DFT results

r²SCAN with the coupling to phonons gives Pb₂La₄I₂Cl in No. 164 a r2SCAN Sommerfeld coefficient of 8.23 mJ/(mol K²).
r²SCAN with the coupling to phonons gives YScS₂ in No. 166 a r2SCAN Sommerfeld coefficient of 8.16 mJ/(mol K²).
r²SCAN with the coupling to phonons gives LaScZn₄ in No. 191 a r2SCAN Sommerfeld coefficient of 12.29 mJ/(mol K²).
r²SCAN with the coupling to phonons gives Ta₂Si in No. 140 a r2SCAN Sommerfeld coefficient of 4.67 mJ/(mol K²).